Computed values

r2SCAN+U predicts that Sr2CoO6H6 (P2_1/c) has a gap slope with pressure of -27.9 meV/GPa, a calculated gap slope with log volume of 1.63 eV, a log moment slope with log volume of 0.02 and a hydrostatic bulk modulus of 58.4 GPa.